First-principles data

An Ir substitutional on Hf in monoclinic hafnium dioxide (space group #14) (charge 0, spin 1/2, about C1 symmetry, nucleus: Hf with 7 O at 2.05 to 2.29 Å, 3.35 Å from the atom with the most spin) was studied in HSE06 hybrid DFT (remark: hardly checked against measurements for such a metal; the isotropic part lacks core polarization), where its Hf-177 isotropic HFCC equals 12.0 MHz and its ¹⁷⁷Hf dipolar HFC A_dip (A∥ = A_iso + 2A_dip) equals 0.81 MHz.